Relaxed structures from a DFT study of these cases:
- interstitial P in CoSi2 (Fm-3m); P takes a site of Co and pushes that atom out
- a neutral Co vacancy in CoSi2 (Fm-3m)
- P trapped at a vacancy of Co in CoSi2 (Fm-3m)
- a neutral Si vacancy in CoSi2 (Fm-3m)
- P trapped at a vacancy of Si in CoSi2 (Fm-3m)
- P migration by the interstitial mechanism in CoSi2 (Fm-3m); at rest P takes a site of Co and pushes that atom out

They can include metastable forms, forms that only their symmetry keeps from distorting, and reference structures, such as a clean host or a free molecule. Many lattices were held, and may come from another functional. Learned potentials proposed many of the starting structures, and made any amorphous part.

A supercell (64 Co, 1 P and 128 Si atoms), relaxed in r2SCAN:
193
Lattice="0 10.6274 10.6274 10.6274 0 10.6274 10.6274 10.6274 0" pbc="T T T"
Si 1.42 1.236 1.217
Si 4.016 3.982 1.317
Si 6.645 6.642 1.331
Si 9.303 9.268 1.315
Co 5.311 2.656 2.664
Co 7.968 5.315 2.659
Co 5.313 7.969 2.657
Co 10.627 7.971 2.663
Si 4.02 1.339 3.992
Si 4.019 3.976 3.989
Si 6.656 3.99 3.989
Si 6.639 6.64 3.987
Si 9.299 6.632 3.987
Si 3.995 6.652 3.981
Si 6.636 9.293 3.978
Si 9.305 9.263 3.985
Si 11.948 9.266 3.99
Si 1.543 4.2 4.094
Si 9.083 11.739 4.094
Si 12.171 11.742 4.093
Co 10.627 13.283 4.583
Co 5.306 0.005 5.312
Co 5.309 5.308 5.312
Co 7.978 7.977 5.311
Co 13.277 7.975 5.311
Co 10.628 10.704 5.342
Co 8.047 13.285 5.342
Co 13.208 13.285 5.342
Co 10.629 15.865 5.342
Si 6.645 1.33 6.642
Si 6.641 3.982 6.636
Si 9.297 3.99 6.636
Si 3.983 6.64 6.638
Si 6.642 6.647 6.635
Si 9.296 6.638 6.636
Si 11.956 6.643 6.641
Si 3.99 9.299 6.635
Si 6.641 9.298 6.637
Si 9.298 9.307 6.648
Si 11.956 9.302 6.645
Si 14.613 9.302 6.642
Si 6.65 11.954 6.648
Si 14.605 11.953 6.646
Si 3.982 3.991 6.651
Si 1.334 6.639 6.652
Si 9.289 11.946 6.749
Si 11.966 11.95 6.751
Si 9.293 14.623 6.751
Si 11.966 14.622 6.75
Co 5.304 2.656 7.956
Co 2.674 5.33 7.996
Co 7.966 5.318 7.962
Co 5.316 7.972 7.965
Co 10.626 7.98 7.956
Co 2.661 10.623 7.962
Co 7.957 10.614 7.994
Co 13.297 10.613 7.992
Co 10.628 13.285 8.051
Si 9.298 1.327 9.263
Si 6.634 3.988 9.285
Si 9.292 3.982 9.261
Si 11.958 3.987 9.264
Si 6.641 6.64 9.293
Si 11.954 6.649 9.282
Si 14.613 6.642 9.295
Si 4 6.656 9.307
Si 9.298 6.653 9.286
Si 1.331 9.29 9.286
Si 3.983 9.297 9.293
Si 6.634 9.29 9.306
Si 9.302 9.295 9.304
Si 11.953 9.299 9.307
Si 14.62 9.284 9.301
Si 17.271 9.3 9.295
Si 9.286 11.943 9.342
Si 11.97 11.938 9.339
Si 17.256 11.95 9.28
Si 3.997 11.954 9.286
Si 6.638 11.959 9.304
Si 14.617 11.963 9.306
Si 6.642 14.609 9.307
Si 9.281 14.627 9.34
Si 11.976 14.633 9.342
Si 14.614 14.606 9.303
Si 9.306 17.274 9.307
Si 11.949 17.27 9.303
Co 7.965 2.654 10.61
Co 5.312 5.315 10.624
Co 10.627 5.317 10.611
Co 2.658 7.969 10.624
Co 7.97 7.975 10.625
Co 13.283 7.971 10.622
Co 5.318 10.627 10.624
Co 10.628 10.621 10.64
Co 15.935 10.624 10.621
Co 7.964 13.285 10.641
Co 13.291 13.284 10.64
Co 10.628 15.947 10.64
Si 9.206 4.076 11.844
Si 12.048 4.076 11.845
Si 19.828 11.858 11.843
Si 6.632 6.655 11.945
Si 9.302 6.67 11.94
Si 11.953 6.673 11.944
Si 14.622 6.651 11.943
Si 3.998 9.289 11.945
Si 17.254 9.284 11.94
Si 4.014 11.958 11.94
Si 17.238 11.96 11.942
Si 17.237 14.603 11.938
Si 11.947 19.894 11.939
Si 6.642 9.298 11.956
Si 9.299 9.302 11.963
Si 11.957 9.297 11.959
Si 14.613 9.301 11.959
Si 14.61 11.949 11.957
Si 6.645 11.955 11.963
Si 9.296 11.952 11.965
Si 11.96 11.958 11.968
Si 6.64 14.614 11.959
Si 9.302 14.616 11.968
Si 11.953 14.61 11.964
Si 14.614 14.617 11.961
Si 9.293 17.267 11.957
Si 11.961 17.271 11.961
Si 14.609 17.266 11.953
P 10.626 2.655 13.091
Co 7.967 5.315 13.253
Co 13.288 5.318 13.255
Co 5.314 7.971 13.285
Co 10.627 7.968 13.291
Co 2.659 10.624 13.253
Co 7.968 10.625 13.287
Co 13.286 10.625 13.286
Co 18.593 10.622 13.254
Co 10.627 13.284 13.291
Co 15.942 13.284 13.29
Co 13.287 15.943 13.285
Si 9.31 6.676 14.619
Si 11.947 6.675 14.617
Si 6.644 9.3 14.62
Si 9.294 9.307 14.612
Si 11.961 9.312 14.616
Si 14.61 9.296 14.614
Si 6.651 11.951 14.612
Si 9.301 11.957 14.616
Si 11.953 11.951 14.61
Si 14.602 11.955 14.615
Si 17.233 11.961 14.613
Si 9.294 14.61 14.61
Si 11.959 14.616 14.615
Si 14.598 14.611 14.609
Si 17.237 14.604 14.617
Si 11.954 17.254 14.609
Si 14.615 17.271 14.618
Si 17.261 17.273 14.601
Si 14.617 19.917 14.602
Si 19.713 14.826 14.72
Co 7.976 7.962 15.939
Co 13.278 7.966 15.94
Co 10.626 10.626 15.939
Co 15.947 10.634 15.938
Co 7.97 13.283 15.939
Co 13.284 13.284 15.938
Co 10.627 15.941 15.938
Co 15.946 15.933 15.938
Si 9.3 9.301 17.27
Si 11.953 9.298 17.264
Si 9.291 11.948 17.26
Si 11.961 11.953 17.264
Si 14.608 11.952 17.263
Si 11.955 14.611 17.259
Si 14.613 14.613 17.268
Si 17.273 14.612 17.273
Si 14.611 17.267 17.258
Si 17.273 17.269 17.269
Si 19.924 17.262 17.274
Si 17.265 19.921 17.258
Co 10.627 7.96 18.584
Co 10.627 13.283 18.587
Co 15.951 13.283 18.584
Co 13.286 15.942 18.589
Co 18.583 15.954 18.62
Co 15.938 18.595 18.588
Co 18.593 21.249 18.59
Si 11.953 11.949 19.888
Si 14.62 14.611 19.909
Si 17.256 17.276 19.929
Si 19.921 19.912 19.908
Co 10.625 10.622 21.238
Co 13.288 13.283 21.239
Co 15.942 15.94 21.25
Co 18.595 18.592 21.249

A supercell (63 Co, 1 P and 128 Si atoms), relaxed in r2SCAN:
192
Lattice="0 10.6274 10.6274 10.6274 0 10.6274 10.6274 10.6274 0" pbc="T T T"
Co 2.64 2.641 0.001
Co 5.313 5.313 0
Co 7.985 7.985 -0.001
P 10.625 10.624 0.002
Si 3.989 3.989 1.33
Si 6.642 6.642 1.327
Si 1.42 1.421 1.42
Si 9.206 9.206 1.42
Co 2.64 0.001 2.641
Co 0.001 2.641 2.641
Co 10.626 7.987 2.64
Co 7.987 10.627 2.639
Co 5.316 2.659 2.659
Co 2.659 5.317 2.659
Co 7.969 5.313 2.658
Co 5.313 7.969 2.658
Si 3.989 1.33 3.989
Si 1.329 3.989 3.989
Si 3.983 3.984 3.984
Si 6.644 3.987 3.988
Si 3.987 6.644 3.988
Si 6.64 6.641 3.983
Si 9.302 6.642 3.988
Si 6.642 9.303 3.988
Si 9.296 9.296 4.015
Si 11.959 9.301 4.018
Si 9.3 11.96 4.018
Si 11.956 11.957 4.017
Co 5.313 0 5.314
Co 2.659 2.659 5.317
Co 7.969 2.658 5.314
Co -0.001 5.313 5.314
Co 5.315 5.316 5.316
Co 10.627 5.313 5.314
Co 2.657 7.97 5.314
Co 7.97 7.97 5.316
Co 13.284 7.969 5.314
Co 5.313 10.627 5.314
Co 10.627 10.627 5.318
Si 6.642 1.327 6.643
Si 3.987 3.988 6.644
Si 6.64 3.983 6.641
Si 9.302 3.987 6.643
Si 1.326 6.642 6.643
Si 3.983 6.641 6.641
Si 6.644 6.644 6.644
Si 9.297 6.641 6.642
Si 11.958 6.645 6.646
Si 3.987 9.303 6.643
Si 6.641 9.298 6.642
Si 11.956 9.295 6.647
Si 14.613 9.301 6.645
Si 6.645 11.959 6.646
Si 9.294 11.957 6.647
Si 14.609 11.953 6.641
Si 9.301 14.613 6.645
Si 11.953 14.609 6.641
Si 9.299 9.3 6.652
Si 11.96 11.961 6.651
Co 10.627 2.639 7.988
Co 5.313 2.658 7.97
Co 2.657 5.313 7.97
Co 7.97 5.316 7.971
Co 13.284 5.314 7.969
Co 5.315 7.97 7.971
Co 10.628 7.971 7.972
Co 15.937 7.968 7.968
Co 2.638 10.627 7.989
Co 7.971 10.628 7.972
Co 13.282 10.627 7.972
Co 18.613 10.626 7.987
Co 10.627 13.283 7.972
Co 10.625 18.613 7.986
Si 9.209 1.416 9.209
Si 1.417 9.209 9.209
Si 6.642 3.987 9.303
Si 9.296 4.014 9.296
Si 11.96 4.017 9.301
Si 3.987 6.643 9.303
Si 6.641 6.641 9.298
Si 11.956 6.647 9.295
Si 14.613 6.645 9.301
Si 9.3 6.651 9.3
Si 4.014 9.296 9.296
Si 6.651 9.3 9.3
Si 9.297 9.297 9.297
Si 11.958 9.302 9.302
Si 14.603 9.293 9.294
Si 17.237 9.297 9.298
Si 4.016 11.96 9.301
Si 6.646 11.956 9.295
Si 9.302 11.958 9.302
Si 11.952 11.952 9.296
Si 14.607 11.959 9.298
Si 17.237 11.954 9.295
Si 6.644 14.613 9.301
Si 9.293 14.604 9.294
Si 11.959 14.607 9.298
Si 14.609 14.609 9.296
Si 9.297 17.238 9.298
Si 11.953 17.237 9.295
Co 7.987 2.639 10.627
Co 5.313 5.314 10.627
Co 10.627 5.318 10.627
Co 2.638 7.988 10.627
Co 7.971 7.971 10.629
Co 13.282 7.971 10.627
Co 5.317 10.627 10.627
Co 10.627 10.627 10.627
Co 15.936 10.627 10.627
Co 7.971 13.283 10.627
Co 13.282 13.283 10.626
Co 10.627 15.936 10.627
Si 9.3 4.017 11.96
Si 11.956 4.016 11.957
Si 6.645 6.645 11.959
Si 9.295 6.647 11.957
Si 14.609 6.641 11.953
Si 11.96 6.65 11.961
Si 4.016 9.301 11.96
Si 6.647 9.295 11.957
Si 9.302 9.302 11.959
Si 11.952 9.296 11.952
Si 14.606 9.298 11.96
Si 17.236 9.294 11.954
Si 4.016 11.956 11.957
Si 6.65 11.961 11.961
Si 9.296 11.952 11.952
Si 11.957 11.957 11.957
Si 14.602 11.954 11.955
Si 17.239 11.958 11.959
Si 19.836 12.046 12.047
Si 6.64 14.609 11.953
Si 9.297 14.607 11.96
Si 11.954 14.603 11.955
Si 14.612 14.613 11.957
Si 17.267 14.611 11.952
Si 9.294 17.237 11.954
Si 11.957 17.239 11.959
Si 14.611 17.267 11.952
Si 12.046 19.837 12.047
Co 10.627 7.971 13.283
Co 7.971 10.627 13.283
Co 13.282 10.626 13.283
Co 10.626 13.283 13.283
Co 15.938 13.284 13.284
Co 13.284 15.938 13.284
Co 18.596 15.941 13.285
Co 15.941 18.596 13.285
Si 9.301 6.645 14.614
Si 11.953 6.641 14.61
Si 6.645 9.301 14.614
Si 9.293 9.293 14.604
Si 11.959 9.298 14.607
Si 14.609 9.296 14.61
Si 6.64 11.953 14.61
Si 9.297 11.959 14.607
Si 11.954 11.954 14.603
Si 14.612 11.956 14.613
Si 17.266 11.952 14.612
Si 9.295 14.609 14.609
Si 11.956 14.613 14.613
Si 14.61 14.61 14.61
Si 17.271 14.614 14.614
Si 19.927 14.612 14.612
Si 11.951 17.267 14.612
Si 14.613 17.271 14.614
Si 17.266 17.266 14.61
Si 14.611 19.928 14.612
Co 10.627 10.627 15.937
Co 13.283 13.284 15.939
Co 18.596 13.285 15.941
Co 15.938 15.938 15.939
Co 18.595 18.595 15.938
Si 9.297 9.298 17.239
Si 11.953 9.294 17.238
Si 9.294 11.953 17.238
Si 11.958 11.958 17.24
Si 14.611 11.951 17.267
Si 11.951 14.611 17.267
Si 14.613 14.614 17.271
Si 17.266 14.61 17.267
Si 14.61 17.266 17.267
Si 17.27 17.27 17.27
Si 19.924 17.265 17.265
Si 17.265 19.925 17.265
Co 15.94 13.285 18.597
Co 18.595 15.937 18.595
Si 12.044 12.045 19.838
Si 19.833 19.833 19.833
Si 14.611 14.612 19.928
Si 17.264 17.265 19.925

A supercell (64 Co, 1 P and 127 Si atoms), relaxed in r2SCAN:
192
Lattice="0 10.6274 10.6274 10.6274 0 10.6274 10.6274 10.6274 0" pbc="T T T"
Co 0.038 0.039 0.039
Co 2.619 2.62 0.037
Co 5.306 5.307 0.002
Co 7.978 7.978 0.002
P 1.332 1.333 1.331
Si 3.98 3.981 1.332
Si 6.644 6.644 1.326
Si 9.307 9.307 1.332
Co 2.619 0.037 2.62
Co 0.036 2.62 2.62
Co 5.317 2.658 2.658
Co 2.658 5.317 2.658
Co 7.97 5.314 2.656
Co 5.313 7.97 2.656
Co 10.625 7.967 2.659
Co 7.966 10.626 2.659
Si 3.98 1.332 3.981
Si 1.331 3.981 3.981
Si 3.985 3.985 3.985
Si 6.644 3.989 3.988
Si 3.988 6.645 3.988
Si 6.64 6.64 3.982
Si 9.299 6.643 3.989
Si 6.642 9.299 3.989
Si 9.295 9.295 3.985
Si 11.955 9.307 3.981
Si 9.306 11.955 3.981
Si 11.953 11.954 4.02
Co 5.306 0.002 5.307
Co 2.658 2.658 5.317
Co 7.97 2.656 5.314
Co 0.001 5.307 5.307
Co 5.314 5.314 5.314
Co 10.628 5.314 5.314
Co 2.655 7.97 5.314
Co 7.968 7.969 5.315
Co 13.282 7.978 5.306
Co 5.313 10.629 5.314
Co 10.625 10.625 5.318
Co 7.977 13.283 5.307
Si 6.644 1.326 6.644
Si 3.988 3.989 6.645
Si 6.64 3.982 6.64
Si 9.299 3.989 6.642
Si 1.325 6.644 6.644
Si 3.982 6.64 6.64
Si 6.643 6.643 6.643
Si 9.298 6.64 6.64
Si 11.961 6.644 6.644
Si 3.988 9.299 6.643
Si 6.64 9.298 6.64
Si 9.298 9.299 6.645
Si 11.954 9.297 6.642
Si 14.614 9.3 6.642
Si 6.643 11.962 6.644
Si 9.296 11.955 6.642
Si 14.611 11.953 6.642
Si 9.3 14.615 6.642
Si 11.953 14.611 6.642
Si 11.957 11.957 6.651
Co 7.978 0.002 7.978
Co 5.313 2.656 7.97
Co 10.625 2.659 7.967
Co 2.655 5.314 7.971
Co 7.968 5.315 7.969
Co 13.282 5.307 7.978
Co 0.001 7.978 7.979
Co 5.314 7.969 7.969
Co 10.628 7.97 7.97
Co 15.941 7.97 7.97
Co 2.658 10.626 7.967
Co 7.969 10.628 7.97
Co 13.285 10.626 7.971
Co 5.306 13.283 7.978
Co 10.626 13.285 7.971
Si 9.307 1.332 9.307
Si 6.642 3.989 9.299
Si 9.295 3.985 9.295
Si 11.955 3.981 9.307
Si 3.988 6.643 9.299
Si 6.64 6.64 9.298
Si 9.298 6.645 9.299
Si 11.954 6.642 9.297
Si 14.614 6.642 9.3
Si 1.332 9.308 9.308
Si 3.985 9.295 9.295
Si 6.644 9.299 9.299
Si 9.297 9.297 9.297
Si 11.957 9.301 9.301
Si 14.611 9.297 9.297
Si 17.273 9.3 9.3
Si 3.98 11.956 9.307
Si 6.641 11.955 9.297
Si 9.3 11.958 9.301
Si 11.954 11.954 9.298
Si 14.613 11.957 9.301
Si 17.266 11.954 9.297
Si 6.642 14.615 9.3
Si 9.296 14.612 9.297
Si 11.957 14.614 9.301
Si 14.61 14.611 9.297
Si 9.3 17.273 9.301
Si 11.953 17.266 9.297
Co 7.966 2.659 10.626
Co 5.313 5.314 10.629
Co 10.625 5.318 10.625
Co 2.658 7.967 10.626
Co 7.97 7.97 10.628
Co 13.285 7.971 10.626
Co 5.317 10.626 10.625
Co 10.627 10.627 10.627
Co 15.94 10.626 10.627
Co 7.971 13.285 10.626
Co 13.284 13.284 10.628
Co 10.626 15.941 10.627
Si 9.306 3.981 11.955
Si 11.953 4.02 11.954
Si 6.643 6.644 11.962
Si 9.296 6.642 11.955
Si 14.611 6.642 11.953
Si 11.957 6.651 11.957
Si 3.98 9.307 11.955
Si 6.642 9.297 11.955
Si 9.3 9.301 11.957
Si 11.954 9.298 11.954
Si 14.613 9.301 11.957
Si 17.266 9.297 11.954
Si 4.02 11.954 11.954
Si 6.65 11.958 11.957
Si 9.297 11.954 11.954
Si 11.957 11.957 11.957
Si 14.61 11.954 11.954
Si 17.264 11.958 11.958
Si 19.887 11.954 11.954
Si 6.641 14.611 11.953
Si 9.301 14.614 11.957
Si 11.954 14.611 11.954
Si 14.613 14.614 11.958
Si 17.266 14.611 11.955
Si 9.296 17.266 11.954
Si 11.957 17.264 11.958
Si 14.611 17.267 11.955
Si 11.953 19.888 11.954
Co 7.977 5.307 13.283
Co 5.306 7.978 13.283
Co 10.626 7.971 13.285
Co 7.971 10.626 13.285
Co 13.284 10.628 13.284
Co 10.627 13.284 13.284
Co 15.94 13.285 13.285
Co 13.285 15.94 13.286
Si 9.3 6.642 14.615
Si 11.953 6.642 14.611
Si 6.642 9.3 14.615
Si 9.296 9.297 14.612
Si 11.957 9.301 14.614
Si 14.61 9.297 14.611
Si 6.641 11.953 14.611
Si 9.301 11.957 14.614
Si 11.954 11.954 14.611
Si 14.613 11.958 14.614
Si 17.266 11.955 14.611
Si 9.297 14.611 14.611
Si 11.957 14.614 14.614
Si 14.612 14.612 14.612
Si 17.273 14.615 14.615
Si 19.941 14.594 14.594
Si 11.954 17.267 14.611
Si 14.614 17.273 14.615
Si 17.268 17.268 14.606
Si 14.593 19.942 14.594
Co 10.626 10.627 15.941
Co 13.285 13.285 15.94
Co 15.942 15.942 15.942
Co 18.597 18.597 15.942
Si 9.3 9.301 17.273
Si 11.953 9.297 17.266
Si 9.296 11.954 17.266
Si 11.957 11.958 17.264
Si 14.611 11.955 17.267
Si 11.954 14.611 17.267
Si 14.614 14.615 17.273
Si 17.268 14.606 17.268
Si 14.605 17.268 17.268
Si 17.271 17.272 17.272
Si 19.93 17.268 17.268
Si 17.268 19.93 17.268
Co 18.597 15.942 18.598
Si 11.954 11.954 19.888
Si 14.593 14.594 19.942
Si 17.268 17.268 19.93
Si 19.942 19.942 19.942
